Calculated properties

With r2SCAN, we obtain for LaNiPt [No. 187] a mean interband ε″ (800–2500 nm) of 28.
Calculations on La2SnGe [P21/m] with r2SCAN yield a mean interband ε″ (800–2500 nm) of 17.
With r2SCAN, we obtain for Sc$_{2}$TiPt$_{9}$ [No. 123] a mean interband ε″ (800–2500 nm) of 26.
Calculations on Mg$_{3}$AuGa$_{3}$Ge$_{2}$ [No. 189] with r2SCAN yield a mean interband ε″ (800–2500 nm) of 29.
Calculations on La2AuAs [Cmcm] with r2SCAN+rVV10 yield a mean interband ε″ (800–2500 nm) of 19.
With r2SCAN, we obtain for Sc$_{2}$TiCo$_{3}$ [No. 65] a mean interband ε″ (800–2500 nm) of 11.
Calculations on Hf5In2Al [I4/mmm] with r2SCAN yield a mean interband ε″ (800–2500 nm) of 37.
Calculations on Mn2RhPt [P4/mmm] with r2SCAN yield a mean interband ε″ (800–2500 nm) of 27.
Calculations on LaPtP [No. 109] with r2SCAN yield a mean interband ε″ (800–2500 nm) of 15.
With r2SCAN, we obtain for YbPuRu2 [R-3m] a mean interband ε″ (800–2500 nm) of 37.
Calculations on Ba$_{2}$AuGa$_{3}$Al$_{4}$ [No. 115] with r2SCAN yield a mean interband ε″ (800–2500 nm) of 29.
With r2SCAN, we obtain for Pd$_{2}$Pt$_{3}$Ag [No. 123] a mean interband ε″ (800–2500 nm) of 57.